Q: What does r²SCAN+rVV10 give for N dopant on the O site at the 180° (110) domain wall in orthorhombic Pca2_1 Hf₀.₅Zr₀.₅O₂ (with the tetragonal pattern reversed and the polar layers in register, cations ordered in planes that alternate along c, charge -1, defect at (0.25, 0.25, 0.25) of the non-polar parent's cell, 4-fold O site, one defect per 74 Å² of wall)?
A: The distance from N to its nearest bonded neighbour at the lowest-energy domain-wall site is 2.09 Å, the Bader atomic charge of N in the minimum-energy configuration at the domain wall is -1.70 e, the d_min(N) in the preferred domain is 2.08 Å and the AIM charge of N (Bader partitioning) in the domain of lowest energy is -1.70 e.

Task: estimate the r²SCAN+rVV10 result for N in place of O at the 180° domain wall on (010) in polar orthorhombic (Pca21) HfO2 (with the tetragonal pattern reversed and the polar layers in register, which is locally Pbca, charge -1, defect at (0.25, 0.25, 0.25) of the non-polar parent's cell, 4-fold O site, one defect per 53 Å² of wall).
Answer: distance from N to its nearest bonded neighbour at the lowest-energy domain-wall site 2.08 Å, Bader atomic charge of N in the minimum-energy configuration at the domain wall -1.73 e, d_min(N) in the preferred domain 2.08 Å and AIM charge of N (Bader partitioning) in the domain of lowest energy -1.73 e